{"compound": "cubic calcium metasilicate perovskite", "system": "uniaxially strained by +1% along [001]", "method": "HSE06", "remark": "without LO-TO splitting", "highest zone-center phonon frequency [cm-1]": 749}
{"compound": "SbNS2F6", "space_group": "#12", "method": "PBEsol+D3(BJ)", "remark": "without LO-TO splitting", "highest zone-center phonon frequency [cm-1]": 1529}
{"compound": "BaScSiF", "space_group": "#129", "method": "HSE06", "remark": "without LO-TO splitting", "highest zone-center phonon frequency [cm-1]": 320}
{"compound": "barium zincate", "space_group": "#152", "system": "uniaxially strained by -1.2% along [0001]", "method": "r2SCAN", "remark": "without LO-TO splitting", "highest zone-center phonon frequency [cm-1]": 629}
{"compound": "Nb7Au", "space_group": "#123", "method": "GFN1-xTB (tight binding)", "remark": "without LO-TO splitting", "highest zone-center phonon frequency [cm-1]": 197}
{"compound": "Ti2TaZn", "space_group": "P4/mmm", "method": "PET-OMat-S (machine-learned potential)", "remark": "without LO-TO splitting", "highest zone-center phonon frequency [cm-1]": 236}
{"compound": "Li2TlAsBr6", "space_group": "R-3", "method": "PBEsol", "remark": "without LO-TO splitting", "highest zone-center phonon frequency [cm-1]": 283}
{"compound": "Ga4NAs3", "space_group": "#38", "system": "lattice fixed to that of Al4NAs3", "method": "r2SCAN", "remark": "without LO-TO splitting", "highest zone-center phonon frequency [cm-1]": 498}